Simulation summary

formula  case  method  vertical rise Δz of O at 5.63 fs [angstrom]  vertical rise Δz of O at 11.93 fs [angstrom]  vertical rise Δz of O at 18.26 fs [angstrom]  vertical rise Δz of O at 27.92 fs [angstrom]  vertical rise Δz of O at 40.06 fs [angstrom]  vertical rise Δz of O at 55.95 fs [angstrom]
rearranged form of fluorinated wurtzite ZnO(10-10), with F  recoil ejection of O from the surface, single recoil event of 7.915 eV, O knocked outward at 0° to the surface normal, starting 1.75 Å below the highest atom, 4 O-Zn bonds to the substrate, 1.34 nm² supercell at 0 K  r2SCAN molecular dynamics  0.54  1.07  1.51  2.04  2.56  3.08